Calculated properties

According to DFT-r2SCAN, a dilute Ga solute in HfTiN2 (R-3m) has an enthalpy of solution of Ga substituting for Hf of 2.04 eV, an enthalpy of solution of Ga substituting for Hf at the solubility limit of 2.04 eV and a misfit volume of substitutional gallium on the hafnium sublattice of -2.9 Å3.